MgNi2In4 (space group R-3m), (10-11) surface, 11.1 Å film by PBEsol+DMFT -> largest lasting magnetic moment of any d shell in the paramagnetic regime 0.044 Bohr magnetons, maximum equal-time d-shell moment 0.933 Bohr magnetons, quasiparticle mass renormalization 1.110
perovskite CrInO₃ by PBEsol+DMFT (remark: not the ground state) -> largest lasting magnetic moment of any d shell in the paramagnetic regime 2.913 Bohr magnetons, maximum equal-time d-shell moment 3.050 Bohr magnetons
NbS₂ (space group Cmcm, no. 63) by PBEsol+DMFT -> largest lasting magnetic moment of any d shell in the paramagnetic regime 0.243 Bohr magnetons, maximum equal-time d-shell moment 1.690 Bohr magnetons, quasiparticle mass renormalization 1.169
MgCo (space group Fd-3m) by PBEsol+DMFT -> largest lasting magnetic moment of any d shell in the paramagnetic regime 0.583 Bohr magnetons, maximum equal-time d-shell moment 1.496 Bohr magnetons